{"compound": "TiWNi6", "space_group": "P-6m2", "method": "r²SCAN", "bulk modulus B_0 [GPa]": 242}
{"compound": "Y3Al3Cr2O12", "space_group": "Ia-3d", "method": "r²SCAN", "bulk modulus B_0 [GPa]": 184}
{"compound": "LuNb5C6", "space_group": "C2/m", "method": "r²SCAN", "bulk modulus B_0 [GPa]": 282}
{"compound": "SrY5P2S4", "space_group": "P63/mmc", "method": "r²SCAN", "bulk modulus B_0 [GPa]": 85}